formula; system; method; remark; result
hydroxylated monoclinic HfO2(-111), with 2.3 terminal OH and 2.3 bridging OH per nm², after adding 3.1 HF per nm²; one impact of a neutral 25 eV Ar atom, polar angle 0°, aim 0.1 Å from highest Hf, trajectory clearing F at 0.3 Å above the top by 0.69 Å and Hf at 1.6 Å below the top by 0.10 Å, T_slab = 0 K, depth origin at the host's highest atom, positive downward; r²SCAN molecular dynamics; "the total energy wasn't well conserved; one trajectory, not a mean"; "rise in potential energy 1.2 fs into the simulation -0.02 eV; rise in potential energy 7.1 fs into the simulation 0.11 eV; rise in potential energy 13 fs into the simulation 1.56 eV; rise in potential energy 20.4 fs into the simulation 7.57 eV; rise in potential energy 29.8 fs into the simulation 5.29 eV; rise in potential energy 42 fs into the simulation 9.10 eV"
F- and NH-containing amorphous Si3N4 after atomic rearrangement; recoil ejection of Si from the surface, one trajectory with 18.44 eV imparted along the outward normal to Si lying 1.73 Å below the uppermost atom and held to the surface by 4 Si-N bonds, 1.16 nm² surface cell at 0 K; r²SCAN molecular dynamics; a learned potential made the glass; "rise in potential energy 51.32 fs into the simulation 13.54 eV; rise in potential energy 67.82 fs into the simulation 14.55 eV; rise in potential energy 90.32 fs into the simulation 15.20 eV"
clean Ge(100)-p(2×2) buckled-dimer surface after addition of 4.7 HCl per nm²; recoil ejection of H from the surface, H atom 0.50 Å below the topmost atom, with 1 H-Ge bond to the surface, 3.377 eV recoil along the outward surface normal, 1.28 nm² cell, 0 K, single trajectory; r²SCAN molecular dynamics; -; "rise in potential energy 2.26 fs into the simulation 1.16 eV; rise in potential energy 5.41 fs into the simulation 2.46 eV; rise in potential energy 10.36 fs into the simulation 2.96 eV; rise in potential energy 17.68 fs into the simulation 3.14 eV"
(100) surface of silicon, initially bare with p(2×2) buckled dimers, after addition of 8.5 fluorine atoms per square nanometer; one impact of a neutral 25 eV Ar atom, 0° off-normal, 0 K slab, initial line of flight 0.78 Å from F (1.4 Å above z = 0) and 0.24 Å from Si (0.1 Å below), depth z positive into the slab from the outermost host atom; r²SCAN molecular dynamics; one trajectory, not a mean; rise in potential energy 487.1 fs into the simulation 11.47 eV
monolayer MoS2 with 1.4 H per nm² added; recoil ejection of H from the surface, one trajectory with 1.239 eV imparted along the outward normal to the topmost atom, H, held to the surface by 1 H-S bond, 1.40 nm² surface cell at 0 K; r²SCAN molecular dynamics; -; "rise in potential energy 3.93 fs into the simulation 0.65 eV; rise in potential energy 10.21 fs into the simulation 0.99 eV; rise in potential energy 20.59 fs into the simulation 1.02 eV; rise in potential energy 31.17 fs into the simulation 0.97 eV"
GaN(0001) covered with ¾ Cl per top-layer Ga; one impact of a neutral 50 eV Ar atom, impact along the surface normal, b = 1.65 Å relative to Cl 1.8 Å above the top and b = 1.91 Å relative to Cl 1.8 Å above the top, slab at 0 K, depths from the host's highest atom, sign negative above it; r²SCAN molecular dynamics; "the total energy wasn't well conserved; one trajectory, not a mean"; "rise in potential energy 0.8 fs into the simulation -0.02 eV; rise in potential energy 5 fs into the simulation 0.08 eV; rise in potential energy 9.2 fs into the simulation 0.91 eV; rise in potential energy 13.5 fs into the simulation 4.27 eV; rise in potential energy 18 fs into the simulation 10.58 eV; rise in potential energy 22.9 fs into the simulation 12.57 eV"
initially clean TiN(100) with 1.4/nm² of its N exchanged for O; recoil ejection of O from the surface, one trajectory with 8.929 eV imparted along the outward normal to O lying 0.14 Å below the uppermost atom and held to the surface by 5 O-Ti bonds, 0.71 nm² surface cell at 0 K; r²SCAN molecular dynamics; -; "rise in potential energy 5.25 fs into the simulation 0.54 eV; rise in potential energy 10.77 fs into the simulation 1.71 eV; rise in potential energy 15.81 fs into the simulation 2.99 eV; rise in potential energy 22.83 fs into the simulation 4.72 eV; rise in potential energy 31.69 fs into the simulation 6.28 eV; rise in potential energy 41.08 fs into the simulation 7.26 eV"
rearranged form of α-cristobalite SiO2(101) with NH2; recoil ejection of Si(NH2) from the surface, 25.7 eV of recoil energy imparted along the outward normal to the entire Si(NH2) moiety, attached via 3 Si–O bonds with its Si lying 2.35 Å beneath the topmost atom, 1.63 nm² simulation cell, 0 K, single run; r²SCAN molecular dynamics; -; "rise in potential energy 54.18 fs into the simulation 17.90 eV; rise in potential energy 66.18 fs into the simulation 19.62 eV"
isolated h-BN monolayer; one impact of a neutral 5 eV F atom, normal incidence, on a line 0.71 Å from B and 0.73 Å from N, both at the top, slab at 0 K, depth measured down from the highest host atom, negative above it; r²SCAN molecular dynamics; one trajectory, not a mean; "rise in potential energy 115 fs into the simulation 1.48 eV; rise in potential energy 156.8 fs into the simulation 1.85 eV; rise in potential energy 198.7 fs into the simulation 1.16 eV"
Cl-covered Si0.5Ge0.5(100)(2×1) (two Cl per dimer, one on each atom); one impact of a neutral 35 eV Ar atom, θ = 0°, impact point 0.1 Å from the topmost atom, Cl, trajectory 0.10 Å from Cl sitting 2.0 Å above the top and 0.75 Å from top-level Ge, T = 0 K, depth measured downward from the host's top atom, negative above it; r²SCAN molecular dynamics; one trajectory, not a mean; "rise in potential energy 53.5 fs into the simulation 5.10 eV; rise in potential energy 75.4 fs into the simulation 14.78 eV; rise in potential energy 99.5 fs into the simulation 15.44 eV; rise in potential energy 123.8 fs into the simulation 19.95 eV; rise in potential energy 165.8 fs into the simulation 23.27 eV; rise in potential energy 500.9 fs into the simulation 16.22 eV"
initially bare Ru(0001), then modified (added O: 7.9 per nm²); recoil ejection of Ru from the surface, kick along the outward normal to the Ru atom, which has 9 Ru-Ru and 2 Ru-O bonds to the surface and lies 1.16 Å below the highest atom, 0.76 nm² cell at 0 K, one trajectory after a recoil of 11.2 eV; r²SCAN molecular dynamics; -; "rise in potential energy 118.82 fs into the simulation 8.74 eV; rise in potential energy 154.82 fs into the simulation 9.73 eV; rise in potential energy 208.81 fs into the simulation 9.44 eV"
bare amorphous Al2O3; one impact of a neutral 25 eV Ar atom, incident along the normal, aimed at a point 0.1 Å from the middle of the widest gap between the top atoms, on a line that passes 0.60 Å from O 1.6 Å below the top and 1.78 Å from Al 1.7 Å below the top, slab at 0 K, depths below the host's highest atom, negative above it; r²SCAN molecular dynamics; "the total energy wasn't well conserved; one trajectory, not a mean; a learned potential made the glass"; "rise in potential energy 45.1 fs into the simulation 13.80 eV; rise in potential energy 86.9 fs into the simulation 14.35 eV; rise in potential energy 137.7 fs into the simulation 13.43 eV; rise in potential energy 173.8 fs into the simulation 10.22 eV; rise in potential energy 189.9 fs into the simulation 9.42 eV; rise in potential energy 221.6 fs into the simulation 9.42 eV"